Computed values

1. baddeleyite-type HfO$_{2}$, Sc–Cu complex ($\mathrm{Sc_{Hf}}$–$\mathrm{Cu_{i}}$), charge 0: DFT (r2SCAN) (remark: such values missed their lab check) initial-state O 1s BE shift vs. pristine bulk (one atom, 3.2 Å from defect center) -0.13 eV, initial-state O 1s BE shift vs. pristine bulk (one atom, 3.6 Å from defect center) 0.04 eV, initial-state O 1s BE shift vs. pristine bulk (one atom, 5.4 Å from defect center) 0.14 eV, initial-state O 1s BE shift vs. pristine bulk (one atom, 5.7 Å from defect center) 0.10 eV